Simulation summary

compound; symmetry; method; result
BaScAsH2; Cmcm; DFT (r2SCAN); "average Bader volume per Ba atom 25.9 Å³; average Bader volume per Sc atom 11.3 Å³; average Bader volume per As atom 35.2 Å³; average Bader volume per H atom 10.8 Å³"
LiTl2MoCl6; R-3m, no. 166; r2SCAN+U+rVV10; absolute local spin moment on Mo including SOC 2.11 μ_B
Ga7Sn; Fm-3m; DFT (r2SCAN); "plasma frequency ωp 10.90 eV; RMS Fermi velocity 14.6 ×10⁵ m/s; ρλ 6.47 ×10⁻¹⁶ Ω m²"
TaCoGa2; P4/mmm, no. 123; DFT (r2SCAN); "ε2^inter(3 eV) 13; ε2^inter(5 eV) 10"